First-principles data

Q: What does r²SCAN give for Co$_\text{Ni}$ (site 2 of 3) in Hf2 Mg1 Ni9 (space group No. 12) (site fraction 1/27) (remark: doubtful: it includes the strain energy of another functional's geometry)?
A: The substitution energy is 0.2 eV.

Task: estimate the HSE result for Cl$_\text{P}$ in zinc-blende boron phosphide (site fraction 1/27) (remark: doubtful: it includes the strain energy of another functional's geometry).
Answer: substitution energy 5.5 eV

Task: estimate the TM result for Ca substituting for Mg in Mg3Ir2CuIn3 (space group P-62m) (1 in 9) (remark: doubtful: it includes the strain energy of another functional's geometry).
Answer: substitution energy 0.1 eV

Q: What does r²SCAN give for a vanadium atom occupying a Ti lattice site in C5 Mo2 Si2 Ti1 (space group No. 160) (site fraction 1/4)?
A: The substitution energy is 0.4 eV.

Q: What does GGA-PBEsol give for Ni$_\text{Rh}$ in Co2 Nb2 Rh1 (space group No. 127) (site fraction 1/6)?
A: The substitution energy is 0.7 eV.

Q: What does r²SCAN+SOC give for Sr$_\text{K}$ in Cd1 K2 O2 (space group No. 60) (site fraction 1/16)?
A: The substitution energy is -1.2 eV.

Q: What does r²SCAN give for Pb$_\text{Al}$ (site 3 of 5) in Al7 Ba2 Ge1 (space group No. 115) (site fraction 1/28)?
A: The substitution energy is 0.1 eV.

Task: estimate the HSE result for Sb$_\text{Si}$ in Ni1 Si2 Sr1 (space group No. 166) (site fraction 1/16).
Answer: substitution energy 0.3 eV

Task: estimate the PET-OMat-S+D3(BJ) (machine-learned potential) result for Cd substituting for Ag in MgAg2SnSe4 (space group I-42m) (1 in 10).
Answer: substitution energy -0.7 eV

Task: estimate the MACE-MPA-0 (machine-learned potential) result for C$_\text{N}$ in Ca2 N1 Pd1 Rh1 (space group No. 123) (site fraction 1/6).
Answer: substitution energy 1.2 eV

Task: estimate the HSE result for As$_\text{Se}$ in Mn1 Ni3 Se4 (space group No. 215) (site fraction 1/16).
Answer: substitution energy 0.5 eV

Task: estimate the r²SCAN-L result for Fe$_\text{Pt}$ in L1₂-ordered Pt$_{3}$Ag (site fraction 1/24) (remark: doubtful: it includes the strain energy of another functional's geometry).
Answer: substitution energy -0.1 eV

Task: estimate the vdW-DF result for Cl$_\text{Se}$ (next to 1 Cd, 2 Hg and 1 Zn) in Cd2 Hg1 Se6 Zn3 (space group No. 8) (site fraction 1/18) (remark: doubtful: it includes the strain energy of another functional's geometry).
Answer: substitution energy -0.2 eV

Task: estimate the r²SCAN result for Sn$_\text{P}$ in hexagonal cuprous phosphide (site fraction 1/6).
Answer: substitution energy 1.0 eV

Q: What does r²SCAN give for Cl$_\text{F}$ (site 2 of 6) in Ag3 F12 Sb1 (space group No. 2) (site fraction 1/24)?
A: The substitution energy is 1.1 eV.

Q: What does HSE give for Bi substituting for Si in TaSi2 (space group P3212) (1 in 18) (remark: doubtful: it includes the strain energy of another functional's geometry)?
A: The substitution energy is 3.3 eV.